Simulation summary

Crystal & Symmetry & System & Method & Remark & Result \\
\hline
quartz (silicon dioxide) & P3_221, #154 & Fe interstitial (Fe_i), total spin moment of 3 μB in the +1 charge state and 4 μB in the 0 charge state, with a metastable structure in the +1 charge state & DFT-r2SCAN & the spin is unsure & mass-weighted atomic displacement between the relaxed +1 and 0 charge states 13.08 amu^½ Å; max. atomic displacement, +1/0 1.23 angstrom \\
polar orthorhombic (Pca21) Hf0.5Zr0.5O2 with Al on 6.25% of the cation sites, Ge on 3.12% of the cation sites and compensating vacancies on 1.56% of the O sites & - & stress-free, one quasi-random Zr15Hf14Al2GeO63 cell, single domain, axis 1 the long one and 3 along the polarization as counted from fluorite & DFT (LDA) & not checked against measurements & elastic constant C44 73 GPa; elastic constant C55 60 GPa; elastic constant C66 103 GPa \\